LiNbSe3 [P4mm, tetragonal] by MACE-MPA-0 (machine-learned potential) → elastic stiffness coefficient c44 2.91 GPa
NiCuIn [P3m1, trigonal] by r2SCAN meta-GGA (remark: doubtful: it includes the strain energy of another functional's geometry) → formation energy from the elements 0.00 eV atom⁻¹
IrNiSi4 [P4/mmm, tetragonal] by DFT-LDA → atomic volume 13.9 Å³ per atom
NbSiC2 [P63mc] by DFT (PBEsol) → density of states N(E) averaged over approximately EF ± 0.2 eV 0.428 states/eV per atom
ordered Ge0.5Si0.5O2 [P2_1, monoclinic], (001) plane strained biaxially by -0.75% by DFT (PBEsol) → theoretical bandgap energy 3.95 eV
ZrNF [P-43m, cubic] by revPBE → total-energy difference E − E(ordered F-43m) -156.5 meV per atom
HfTaSi2 [P4/mmm, tetragonal] by rev-vdW-DF2 → formation energy from the elements -0.34 eV atom⁻¹
Na2Ti2Sb2O [I4/mmm, tetragonal], (001) plane strained biaxially by +1.2% by DFT (PBE) → perpendicular strain ε⊥ along the (001) normal -1.206 %
ordered CdS0.6Se0.4 [R-3m, rhombohedral] by DFT (PBEsol) → atomic volume 20.8 Å³ per atom
ordered Ge0.25Si0.75 [Pm, monoclinic], (001) plane strained biaxially by -1.5% by Tersoff (force field) → atomic volume 20.2 Å³ per atom
Cs2CuPBr6 [P4/mmm] by SevenNet-l3i5 (machine-learned potential) → elastic stiffness coefficient c44 11.93 GPa, Voigt-Reuss-Hill Poisson ratio ν_VRH 0.247, isotropic aggregate VP 3.048 km s⁻¹, transverse wave speed cT in a polycrystalline solid 1.767 km s⁻¹, Debye temperature (elastic) 185.5 K
CoNiSi4 [R-3m, rhombohedral] by DFT-LDA → density of states N(E) averaged over approximately EF ± 0.2 eV 0.175 states/eV per atom